Task: estimate the PBEsol result for tetragonal NpIr2Si2 (space group P4/nmm) (remark: not the ground state).
Answer: net spin moment 0.7 μB per atom

Task: estimate the HSE06 result for the neutral Au vacancy (V_Au) in tetragonal AuAlS2 (space group P4_2/m) (supercell of 32 atoms).
Answer: computed max. energy gap near EF 3.685 eV, computed highest occupied to lowest unoccupied eigenvalue gap 0.163 eV, total spin moment per cell 1 μB and maximum spin magnetic moment on a single atom 0.249 μB

Task: estimate the PBEsol result for monoclinic Ta5MoIr6 (space group Cm) (middle dopant pair) (remark: doubtful: the reference from which the result counts may be unsound).
Answer: energy change ΔE on forming the pair from isolated defects 0.059 eV

Q: What does SCAN+rVV10 give for tetragonal ScRh2Pt (space group P4/mmm)?
A: The density of states within about 0.4 eV of the Fermi energy is 0.786 states/eV per atom.

Q: What does LDA give for a neutral Hf vacancy (next to 2 C and 2 N) in Hf8C2N3 (space group C2/m) (26-atom cell)?
A: The density of states within about 0.4 eV of the Fermi energy is 0.496 states/eV per atom.

Q: What does LDA give for an Al-on-Ge substitution (Al_Ge) in rhombohedral GeSi6 (space group R-3m) (substituted fraction x = 1/8) (remark: doubtful)?
A: The total spin moment per cell is 0.476 μB and the maximum spin magnetic moment on a single atom is 0.029 μB.

Task: estimate the r²SCAN result for a Pb-on-Cu substitution (Pb_Cu) in T′-phase La2CuO4 (substituted fraction x = 1/5).
Answer: unit cell dimension a 4.060 Å, lattice parameter c 12.55 Å, mean dopant–neighbour distance over the 4 closest atoms 2.334 Å and change in average atomic volume 2.833 %

Task: estimate the r²SCAN result for Sb substituting for Lu in zircon-type LuVO4 (space group I41/amd) (1 in 6).
Answer: unit cell dimension a 7.033 Å, lattice parameter c 6.242 Å, mean dopant–neighbour distance over the 8 closest atoms 2.358 Å and change in average atomic volume 0.909 %

Q: What does r²SCAN give for a neutral Pd vacancy (next to 8 Pd and 4 Sb) in Pd5Cu2Sb (space group C2/m) (32-atom cell)?
A: The average outward displacement of the defect's nearest neighbors is -0.043 Å and the largest host-atom relaxation distance is 0.073 Å.

Task: estimate the PBEsol result for the neutral Si vacancy (V_Si) (site 1 of 4) in trigonal Sn5Ge3Si4 (space group P3m1) (36-atom simulation cell, with respect to the elemental phases) (remark: doubtful: a label or description may not fit the structure that was computed).
Answer: energy of formation -0.2 eV

Task: estimate the r2SCAN+SOC result for the (10-10) face of hexagonal CaBi (space group P6_3/mmc) (d_slab = 8.4 Å) (remark: doubtful).
Answer: density of states within about 0.2 eV of the Fermi energy 0.337 states/eV per atom

Task: estimate the HSE06 result for a (100) film of Ba3Sr2Pt (~9 Å thick, indexed on the ordered crystal's axes).
Answer: density of states within about 0.2 eV of the Fermi energy 0.750 states/eV per atom